Computed values

[rev-vdW-DF2//r2SCAN+rVV10] (0001) surface of GaN with an Cl : top-Ga ratio of 3 : 4, reaction Ga* + Cl* + NH3(g) → Ga(NH2)* + HCl(g) at a top Ga atom (originally bonded to 3 N and 2 Cl), 1.05 nm² cell (remark: not checked against measurements; the polar slab has an unscreened field): reaction energy of the ligand's uptake = 0.13 eV
[ωB97M-V//r2SCAN+rVV10] fluorinated monoclinic HfO2(-111), with 18.3 F per nm², reaction Hf(HCOO)2* + F* + HCOOH(g) → Hf(HCOO)3* + HF(g) at a top Hf atom (originally bonded to 6 F; already out on the surface, 6.3 Å from its lattice site), in a rebuilt form of the surface, 1.31 nm² cell (remark: not checked against measurements; includes a rearrangement of the surface; the surface has many rebuilt forms, and lower ones may exist; the surface is metastable, as it has a lower form): reaction energy of the ligand's uptake = -0.06 eV
[ωB97M-V//r2SCAN+rVV10] clean In2O3(111), bixbyite (D5_3) structure, reaction InCl3(CO)* + CO(g) → InCl3(CO)2* at a top In atom (originally bonded to 5 O), 1.78 nm² cell (remark: not checked against measurements; a state may be metastable): reaction energy of the ligand's uptake = -0.32 eV